one Pd atom on free-standing monolayer 1H-MoS2 with two S vacancies, one in each face and as close as they can be, at 2% biaxial tension, where it lands / r2SCAN+rVV10 / Bader charge of Pd: -0.15 e / Hirshfeld moment of Pd: 0.00 μB / net spin moment: 0 μB / shortest Pd-Mo distance: 2.65 Å